DFT results

pyrite-type platinum diphosphide [Pa-3], Pt monovacancy
functional: r2SCAN with HSE06 band edges
remark: further charges may be stable
number of unpaired electrons per defect of charge -3: 1
number of unpaired electrons per defect of charge -4: 0.00